- amorphous In-Ga mixed oxide with a molar In-to-Ga ratio of 3:1, Ga atom (bonded to 4 O; 3.94 Å from the defect) at an O vacancy (charge 0; the missing O was bonded to 2 In and 2 Ga; nearest metals Ga at 1.7 Å, In at 2.3 Å, Ga at 2.4 Å, In at 2.5 Å and Ga at 3.5 Å): r2SCAN meta-GGA (remark: not checked against measurements; a learned potential made the glass; the structure isn't a minimum in HSE06; it may ionize in a larger cell; with the core hole its sign may differ) initial-state Ga 1s binding-energy shift (relative to its element's mean in the defect-free film) 0.15 eV, initial-state Ga 1s binding-energy shift (relative to the same atom without the defect) 0.23 eV
- NH3 on Cp-precovered Ru(10-15) (1.8 Cp/nm²), 1.69 nm² cell: optB88-vdW//rev-vdW-DF2 (remark: the same calculation in rev-vdW-DF2 missed its lab check on clean surfaces) adsorption energy (negative if bound) -1.06 eV
- beta-trisilicon tetranitride, Hf substitutional on Si next to interstitial O, in its lowest form at each charge: HSE06 hybrid DFT (remark: not checked against measurements) relaxation volume (charge -2, Fermi level at the valence band top) 14.8 Å³, relaxation volume (charge -2, Fermi level at the conduction band bottom) 10.4 Å³, slope of the formation energy with tensile biaxial strain in the (001) plane (charge -2, Fermi level at the valence band top) -340 meV/%, slope of the formation energy with tensile strain under uniaxial stress along [100] (charge -2, Fermi level at the valence band top, minimum over orientations) -222 meV/%, slope of the formation energy with tensile strain under uniaxial stress along [100] (charge -2, Fermi level at the valence band top, maximum over orientations) 13 meV/%
- breaking of the Si-C bond in a cluster model of SiC or SiCO, Si(OH)3-CH2Si(OH)3, by H2O in the aqueous phase, 3 further explicit waters, in pure water, associative path: ωB97M-V/C-PCM//B3LYP-D4 (remark: this method missed its lab check; the change with temperature is unreliable) log10 of the Eyring rate per bond in s⁻¹ (80 °C, in pure water) -14.9, log10 of the Eyring rate per bond in s⁻¹ (160 °C, in pure water) -11.6